Within r2SCAN+rVV10, vacancy-compensated Tb-doped HfO2 (monoclinic, P21/c) with 12.5% Tb on cation sites and 3.12% vacancies on O sites (stress-free, one quasi-random Hf28Tb4O62 cell) (remark: not checked against measurements) is found to have a bulk modulus (Voigt–Reuss–Hill average) of 191 GPa and a Hill-averaged shear modulus of 93 GPa.

Within HSE, Sc-substituted polar orthorhombic HfO2 with Sc on 18.8% of cation sites and 4.69% of the O sites vacant to compensate it (stress-free, one quasi-random Hf26Sc6O61 cell) (remark: not checked against measurements; the polar phase is strongly distorted; a more distorted form of the stress-free polar phase is lower) is found to have a bulk modulus (Voigt–Reuss–Hill average) of 191 GPa and a Hill-averaged shear modulus of 82 GPa.

polar orthorhombic (Pca21) Hf0.5Zr0.5O2 with La on 12.5% of the cation sites and Ta on 12.5% of the cation sites (stress-free, one quasi-random Hf12Zr12La4Ta4O64 cell) was studied in LDA (remark: not checked against measurements; uncertain, as one strain is very soft), where its bulk modulus (Voigt–Reuss–Hill average) equals 182 GPa and its Hill-averaged shear modulus equals 84 GPa.

Within GGA-PBEsol, polar orthorhombic (space group No. 29) HfO2 co-substituted with Y (6.25% of cation sites) and Gd (6.25% of cation sites) plus compensating O-site vacancies (3.12% of O sites) (stress-free, one quasi-random Hf28Y2Gd2O62 cell) (remark: not checked against measurements) is found to have a bulk modulus (Voigt–Reuss–Hill average) of 204 GPa and a Hill-averaged shear modulus of 89 GPa.

Within HSE, polar orthorhombic (space group No. 29) Hf0.5Zr0.5O2 co-substituted with Al (6.25% of cation sites) and Y (6.25% of cation sites) plus compensating O-site vacancies (3.12% of O sites) (stress-free, one quasi-random Hf14Zr14Al2Y2O62 cell) (remark: not checked against measurements; uncertain, as one strain is very soft) is found to have a bulk modulus (Voigt–Reuss–Hill average) of 197 GPa and a Hill-averaged shear modulus of 76 GPa.

Zr-substituted Pca2₁ HfO2, 25% of cation sites (stress-free, one quasi-random Hf24Zr8O64 cell) was studied in r²SCAN (remark: not checked against measurements), where its bulk modulus (Voigt–Reuss–Hill average) equals 219 GPa and its Hill-averaged shear modulus equals 116 GPa.

Within r2SCAN+rVV10, m-ZrO2 (space group P21/c) with substitutional Gd at 3.12% of cation sites and F at 1.56% of anion sites (stress-free, one quasi-random Zr31GdO63F cell) (remark: not checked against measurements) is found to have a bulk modulus (Voigt–Reuss–Hill average) of 166 GPa and a Hill-averaged shear modulus of 91 GPa.

Within LDA, polar orthorhombic (Pca21) Hf0.5Zr0.5O2 with Mg on 3.12% of the cation sites, compensating vacancies on 1.56% of the O sites and uncompensated vacancies on 3.12% of the O sites (stress-free, one quasi-random Zr16Hf15MgO61 cell) (remark: not checked against measurements) is found to have a bulk modulus (Voigt–Reuss–Hill average) of 220 GPa and a Hill-averaged shear modulus of 102 GPa.

Within r2SCAN+rVV10, calcium and molybdenum co-doped HfO2, monoclinic P21/c polymorph, 6.25% and 6.25% of cation sites respectively (stress-free, one quasi-random Hf28Ca2Mo2O64 cell) (remark: not checked against measurements) is found to have a bulk modulus (Voigt–Reuss–Hill average) of 168 GPa and a Hill-averaged shear modulus of 94 GPa.

polar orthorhombic (Pca21) ZrO2 with C on 3.12% of the cation sites (stress-free, one quasi-random Zr31CO64 cell) was studied in HSE (remark: not checked against measurements), where its bulk modulus (Voigt–Reuss–Hill average) equals 198 GPa and its Hill-averaged shear modulus equals 100 GPa.

Within r²SCAN, polar orthorhombic (Pca21) Hf0.5Zr0.5O2 with La on 12.5% of the cation sites and W on 6.25% of the cation sites (stress-free, one quasi-random Hf13Zr13La4W2O64 cell) (remark: not checked against measurements) is found to have a bulk modulus (Voigt–Reuss–Hill average) of 140 GPa and a Hill-averaged shear modulus of 73 GPa.

HfO2 in the polar orthorhombic Pca2_1 structure doped with Si at 3.12% of cation sites and containing uncompensated O vacancies at 3.12% of O sites (stress-free, one quasi-random Hf31SiO62 cell) was studied in r2SCAN+rVV10 (remark: not checked against measurements), where its bulk modulus (Voigt–Reuss–Hill average) equals 217 GPa and its Hill-averaged shear modulus equals 112 GPa.

Within LDA, the polar orthorhombic Pca2_1 phase of HfO2 with 12.5% of its cations replaced by Al plane by plane in adjacent planes normal to its a axis and 3.12% of its O sites vacant for charge compensation (stress-free, Hf28Al4O62 cell) (remark: not checked against measurements; uncertain, as one strain is very soft) is found to have a bulk modulus (Voigt–Reuss–Hill average) of 171 GPa and a Hill-averaged shear modulus of 85 GPa.

Within r²SCAN, polar orthorhombic (Pca21) ZrO2 with Ba on 6.25% of the cation sites and compensating vacancies on 3.12% of the O sites (stress-free, one quasi-random Zr30Ba2O62 cell) (remark: not checked against measurements) is found to have a bulk modulus (Voigt–Reuss–Hill average) of 172 GPa and a Hill-averaged shear modulus of 89 GPa.

Within HSE, In-substituted polar orthorhombic ZrO2 with In on 12.5% of cation sites and 3.12% of the O sites vacant to compensate it (stress-free, one quasi-random Zr28In4O62 cell) (remark: not checked against measurements) is found to have a bulk modulus (Voigt–Reuss–Hill average) of 189 GPa and a Hill-averaged shear modulus of 86 GPa.

monoclinic (P21/c) HfO2 with Y on 12.5% of the cation sites, Si on 6.25% of the cation sites and compensating vacancies on 3.12% of the O sites (stress-free, one quasi-random Hf26Y4Si2O62 cell) was studied in r2SCAN+rVV10 (remark: not checked against measurements), where its bulk modulus (Voigt–Reuss–Hill average) equals 162 GPa and its Hill-averaged shear modulus equals 87 GPa.

Within r2SCAN+rVV10, lutetium and tantalum co-doped Hf0.5Zr0.5O2, monoclinic P21/c polymorph, 6.25% and 6.25% of cation sites respectively (stress-free, one quasi-random Hf14Zr14Lu2Ta2O64 cell) (remark: not checked against measurements) is found to have a bulk modulus (Voigt–Reuss–Hill average) of 177 GPa and a Hill-averaged shear modulus of 97 GPa.

Within r2SCAN+rVV10, tetragonal (P42/nmc) HfO2 with La on 6.25% of the cation sites and Mo on 3.12% of the cation sites (stress-free, one quasi-random Hf29La2MoO64 cell) (remark: not checked against measurements; the tetragonal cell is distorted, and is tetragonal only on average) is found to have a bulk modulus (Voigt–Reuss–Hill average) of 207 GPa and a Hill-averaged shear modulus of 71 GPa.

polar orthorhombic (Pca21) ZrO2 with N on 3.12% of the anion sites and F on 3.12% of the anion sites (stress-free, Zr32O60N2F2 cell) was studied in LDA (remark: not checked against measurements), where its bulk modulus (Voigt–Reuss–Hill average) equals 227 GPa and its Hill-averaged shear modulus equals 108 GPa.

polar orthorhombic (Pca21) Hf0.5Zr0.5O2 with Mg on 9.38% of the cation sites and compensating vacancies on 4.69% of the O sites (stress-free, one quasi-random Zr15Hf14Mg3O61 cell) was studied in HSE (remark: not checked against measurements), where its bulk modulus (Voigt–Reuss–Hill average) equals 187 GPa and its Hill-averaged shear modulus equals 83 GPa.

Within r²SCAN, Ti-substituted Pca2₁ ZrO2, 3.12% of cation sites (stress-free, one quasi-random Zr31TiO64 cell) (remark: not checked against measurements) is found to have a bulk modulus (Voigt–Reuss–Hill average) of 186 GPa and a Hill-averaged shear modulus of 102 GPa.

polar orthorhombic (Pca21) ZrO2 with Y on 12.5% of the cation sites and Nb on 12.5% of the cation sites (stress-free, one quasi-random Zr24Y4Nb4O64 cell) was studied in r²SCAN (remark: not checked against measurements), where its bulk modulus (Voigt–Reuss–Hill average) equals 168 GPa and its Hill-averaged shear modulus equals 94 GPa.

Within HSE, HfO2 with tungsten on 6.25% of its cation sites and charge-compensating vacancies on 3.12% of its cation sites, in the polar orthorhombic Pca2_1 phase (stress-free, one quasi-random Hf29W2O64 cell) (remark: not checked against measurements) is found to have a bulk modulus (Voigt–Reuss–Hill average) of 148 GPa and a Hill-averaged shear modulus of 97 GPa.

vacancy-compensated La-doped Hf0.75Zr0.25O2 (monoclinic, P21/c) with 6.25% La on cation sites and 1.56% vacancies on O sites (stress-free, one quasi-random Hf23Zr7La2O63 cell) was studied in r2SCAN+rVV10 (remark: not checked against measurements), where its bulk modulus (Voigt–Reuss–Hill average) equals 164 GPa and its Hill-averaged shear modulus equals 94 GPa.

Te-substituted Pca2₁ ZrO2, 12.5% of cation sites (stress-free, one quasi-random Zr28Te4O64 cell) was studied in r2SCAN+rVV10 (remark: not checked against measurements), where its bulk modulus (Voigt–Reuss–Hill average) equals 195 GPa and its Hill-averaged shear modulus equals 99 GPa.

polar orthorhombic (space group No. 29) Hf0.5Zr0.5O2 co-substituted with Gd (12.5% of cation sites) and Ge (6.25% of cation sites) plus compensating O-site vacancies (3.12% of O sites) (stress-free, one quasi-random Hf13Zr13Gd4Ge2O62 cell) was studied in HSE (remark: not checked against measurements), where its bulk modulus (Voigt–Reuss–Hill average) equals 190 GPa and its Hill-averaged shear modulus equals 81 GPa.

Within GGA-PBEsol, Ce-substituted Pca2₁ ZrO2, 3.12% of cation sites (stress-free, one quasi-random Zr31CeO64 cell) (remark: not checked against measurements) is found to have a bulk modulus (Voigt–Reuss–Hill average) of 207 GPa and a Hill-averaged shear modulus of 101 GPa.

polar orthorhombic (Pca21) HfO2 with Ni on 3.12% of the cation sites and compensating vacancies on 1.56% of the O sites (stress-free, one quasi-random Hf31NiO63 cell) was studied in LDA (remark: not checked against measurements), where its bulk modulus (Voigt–Reuss–Hill average) equals 229 GPa and its Hill-averaged shear modulus equals 112 GPa.

Bi-substituted polar orthorhombic ZrO2 with Bi on 18.8% of cation sites and 4.69% of the O sites vacant to compensate it (stress-free, one quasi-random Zr26Bi6O61 cell) was studied in HSE (remark: not checked against measurements; a more distorted form of the stress-free polar phase is lower; uncertain, as one strain is very soft), where its bulk modulus (Voigt–Reuss–Hill average) equals 142 GPa and its Hill-averaged shear modulus equals 59 GPa.

Within LDA, Ge-substituted Pca2₁ Hf0.5Zr0.5O2, 18.8% of cation sites (stress-free, one quasi-random Hf13Zr13Ge6O64 cell) (remark: not checked against measurements) is found to have a bulk modulus (Voigt–Reuss–Hill average) of 181 GPa and a Hill-averaged shear modulus of 75 GPa.

polar orthorhombic (Pca21) Hf0.5Zr0.5O2 with Al on 3.12% of the cation sites and F on 1.56% of the anion sites (stress-free, one quasi-random Zr16Hf15AlO63F cell) was studied in HSE (remark: not checked against measurements), where its bulk modulus (Voigt–Reuss–Hill average) equals 204 GPa and its Hill-averaged shear modulus equals 108 GPa.

Within r²SCAN, polar orthorhombic (Pca21) HfO2 with Sc on 12.5% of the cation sites and F on 6.25% of the anion sites (stress-free, one quasi-random Hf28Sc4O60F4 cell) (remark: not checked against measurements) is found to have a bulk modulus (Voigt–Reuss–Hill average) of 210 GPa and a Hill-averaged shear modulus of 111 GPa.